DFT results

We ran rVV10 on monoclinic FeNb2S6 [C2/m, no. 12] (remark: without LO-TO splitting) and found that its ω_max(Γ) is 392 cm^-1. We ran GGA-PBEsol on monoclinic Na2Cu2CrTe4 [C2/m, no. 12] (remark: without LO-TO splitting) and found that its ω_max(Γ) is 216 cm^-1. When orthorhombic Ir2NiCu2Al5 [Amm2, no. 38] is calculated with GGA-PBEsol (remark: without LO-TO splitting), the ω_max(Γ) is 364 cm^-1. When tetragonal Nb2Pt [I4/mcm, no. 140] is calculated with GGA-PBEsol (remark: without LO-TO splitting), the ω_max(Γ) is 268 cm^-1. When tetragonal FrCuF3 [I4/mcm, no. 140] is calculated with GGA-PBEsol (remark: without LO-TO splitting), the ω_max(Γ) is 541 cm^-1. We ran PET-OMAD-S (machine-learned potential) on hexagonal ScAgGe [P-6m2, no. 187] (remark: without LO-TO splitting) and found that its ω_max(Γ) is 249 cm^-1. When orthorhombic Ag2H2F5 [Immm, no. 71] is calculated with GGA-PBEsol (remark: without LO-TO splitting), the ω_max(Γ) is 1951 cm^-1. When BaRhBiO6 [P312] is calculated with GGA-PBEsol (remark: without LO-TO splitting), the ω_max(Γ) is 621 cm^-1. When orthorhombic Zr2ZnN [Cmcm, no. 63] is calculated with GGA-PBEsol (remark: without LO-TO splitting), the ω_max(Γ) is 549 cm^-1. We ran GGA-PBEsol on tetragonal Sc4Ru3Fe [I4/mmm, no. 139] (remark: without LO-TO splitting) and found that its ω_max(Γ) is 290 cm^-1. We ran GGA-PBEsol on tetragonal Mo2IrNiGe2 [P-4m2, no. 115] (remark: without LO-TO splitting) and found that its ω_max(Γ) is 285 cm^-1. We ran GGA-PBEsol on rhombohedral Sr2PtNiO6 [R-3, no. 148] (remark: without LO-TO splitting) and found that its ω_max(Γ) is 599 cm^-1. We ran EAM (force field) on TaWCo4 [P63mc] (remark: without LO-TO splitting) and found that its ω_max(Γ) is 413 cm^-1. We ran GGA-PBEsol on hexagonal ordered Ta0.5Nb0.5N [P-62m, no. 189] (remark: without LO-TO splitting) and found that its ω_max(Γ) is 620 cm^-1. We ran GGA-PBEsol on tetragonal GaAl4As2Sb3 [I-4m2, no. 119] (remark: without LO-TO splitting) and found that its ω_max(Γ) is 352 cm^-1. When Sc2HfB6 [P6/mmm] is calculated with GGA-PBEsol (remark: without LO-TO splitting), the ω_max(Γ) is 824 cm^-1. When tetragonal MnNi2Zn [I4/mmm, no. 139] is calculated with PET-OMat-S (machine-learned potential) (remark: without LO-TO splitting), the ω_max(Γ) is 262 cm^-1. When monoclinic Sc2Ag2SnS6 [C2/m, no. 12] is calculated with GGA-PBEsol (remark: without LO-TO splitting), the ω_max(Γ) is 309 cm^-1. We ran MACE-MPA-0 (machine-learned potential) on monoclinic NiCu2Al2 [Cm, no. 8] (remark: without LO-TO splitting) and found that its ω_max(Γ) is 354 cm^-1. When CrAl4 [I4/m] is calculated with GGA-PBEsol (remark: without LO-TO splitting), the ω_max(Γ) is 402 cm^-1. We ran MEAM (force field) on hexagonal CoNi5 [P-6m2, no. 187] (remark: without LO-TO splitting) and found that its ω_max(Γ) is 305 cm^-1. We ran MACE-MPA-0 (machine-learned potential) on monoclinic Ba2CoN2 [C2/m, no. 12] (remark: without LO-TO splitting) and found that its ω_max(Γ) is 513 cm^-1. We ran MEAM (force field) on orthorhombic VCo5 [Cmmm, no. 65] (remark: without LO-TO splitting) and found that its ω_max(Γ) is 235 cm^-1. When trigonal MoCo3Si5 [P3m1, no. 156] is calculated with GGA-PBEsol (remark: without LO-TO splitting), the ω_max(Γ) is 405 cm^-1. When Rb2LiCrI6 [P-3m1] is calculated with LDA (remark: without LO-TO splitting), the ω_max(Γ) is 318 cm^-1. When rhombohedral RbNbCl6 [R-3, no. 148] is calculated with GGA-PBEsol (remark: without LO-TO splitting), the ω_max(Γ) is 362 cm^-1. When tetragonal HfCu4Zn4 [I4/mmm, no. 139] is calculated with GGA-PBEsol (remark: without LO-TO splitting), the ω_max(Γ) is 201 cm^-1. When Sc5As4Se [I4/m] is calculated with PET-OMat-S (machine-learned potential) (remark: without LO-TO splitting), the ω_max(Γ) is 239 cm^-1. We ran SevenNet-l3i5 (machine-learned potential) on rhombohedral In3GaAsSb3 [R3m, no. 160] (remark: without LO-TO splitting) and found that its ω_max(Γ) is 193 cm^-1. When orthorhombic MoCo5Pt6 [Immm, no. 71] is calculated with EAM (force field) (remark: without LO-TO splitting), the ω_max(Γ) is 236 cm^-1. We ran GGA-PBEsol on monoclinic Fe5O8 [C2/m, no. 12] (remark: without LO-TO splitting) and found that its ω_max(Γ) is 659 cm^-1. When hexagonal Ca3Mg3In2Ga [P-62m, no. 189] is calculated with PET-OMat-S (machine-learned potential) (remark: without LO-TO splitting), the ω_max(Γ) is 199 cm^-1.